According to rev-vdW-DF2//r²SCAN+rVV10, the reaction AsH3(g) → AsH2* + H* (dissociative adsorption) at two atoms of one trimer (bare As and bare As) on (111)B-oriented InAs with a clean 2×2 surface (1.92 nm² cell) (remark: r2SCAN+rVV10 missed its lab check on barriers; other bonds change too) has a reverse activation energy of 0.43 eV.
According to r²SCAN+rVV10, the etch step CF3I(g) → CF3 (near the surface, with no covalent bond to it) + I (on 2 Ni) (CF3I breaking its C-I bond) on bare NiO(100) surface (1.38 nm² cell) (remark: not checked against measurements; a structure isn't fully relaxed; no Hubbard U; the product is barely a minimum) has a reverse activation energy of 0.01 eV.